Q: What does hybrid DFT (HSE06) give for the Cl_{O}–Fe_{Ga} center in monoclinic gallia (in its lowest form at each charge) (remark: the supercell may bias an open shell's anisotropy; not checked against measurements)?
A: The lowest principal elastic dipole moment at charge 0 (positive sign: defect expands the lattice) is 13.2 eV, the middle principal value of the elastic dipole tensor P_ij at q = 0 (positive = expands the crystal) is 15.7 eV and the highest principal component of the elastic dipole tensor, P_max (charge state 0, positive for expansion of the host) is 18.6 eV.